DFT results

Task: estimate the hybrid DFT (HSE06) result for an O vacancy with added F near the interface of amorphous SiO2 on amorphous InGaZnO4 (model 2) (3.2 Å into the amorphous InGaZnO4 from interface 1) (remark: one site in one model; includes a wider rearrangement of the stack; not checked against measurements).
Answer: binding energy (positive if bound) relative to interstitial F 7.0 Å into the amorphous InGaZnO4 (Fermi level at the CBM of amorphous InGaZnO4) 2.69 eV